Simulation summary

amorphous SiO2 with 4.1 OH per nm², etch step (*O)3Si(OH) + H2O(g) → (*O)2Si(OH)2 + *OH (H2O breaking the Si-O back bond, with a neighbouring group of the surface as the proton's relay), at the Si that starts bonded to O at 1.59, O at 1.62, O at 1.64 and O at 1.65 Å, whose 1.65 Å bond breaks, 1.45 nm² cell
functional: r2SCAN+rVV10
remark: one patch of a glass that a learned potential made; one site of one small amorphous model; the surface is metastable, as it has a lower form
pre-reaction highest occupied energy level of the slab with respect to vacuum: -8.14 eV
lowest unoccupied orbital energy of the initial slab on the absolute vacuum scale: -1.94 eV
Δμ⊥ per cell (initial surface → TS, outward positive): -0.05 e Å